Ga2BP3 (No. 44), biaxially strained by +3% in the (001) plane
functional: GGA-PBEsol
remark: doubtful
static dielectric constant: 12.7

B1 LiH, uniaxial strain ε = +0.8% along [111]
functional: PBEsol+D3(BJ)
static dielectric constant: 13.0
expt.: unstrained LiH (Fm-3m): static permittivity 12.9 (298 K, lithium-7 isotope)

zincblende CdTe
functional: GGA-PBEsol
remark: doubtful
static dielectric constant: 12.4
expt.: static permittivity 10.4 (zincblende)

Mg6S2Se3Te (No. 156)
functional: GGA-PBEsol
static dielectric constant: 7.4

Al2InScN4 (No. 82), uniaxial strain ε = -2.4% along [001]
functional: GGA-PBEsol
static dielectric constant: 10.9

Li4AsH (No. 88), under uniaxial strain of -2.25% in the [001] direction, other dimensions fixed
functional: GGA-PBEsol
static dielectric constant: 23.9

antifluorite K2Te
functional: GGA-PBE
static dielectric constant: 6.2

Al2BN3 (No. 156)
functional: r²SCAN
static dielectric constant: 11.1